{"formula": "BaSrCu4V4O16", "sg": "I-42d", "xc": "r2SCAN+U", "cell volume per atom [Å³ per atom]": 13}
{"formula": "ordered W0.5Mo0.5C", "sg": "Pmm2, #25", "xc": "r2SCAN meta-GGA", "cell volume per atom [Å³ per atom]": 10}
{"formula": "LiCeOS", "sg": "P4/nmm, #129", "xc": "r2SCAN meta-GGA", "cell volume per atom [Å³ per atom]": 17}
{"formula": "CuSnH2F8", "sg": "P-1, #2", "xc": "r2SCAN+rVV10", "cell volume per atom [Å³ per atom]": 11}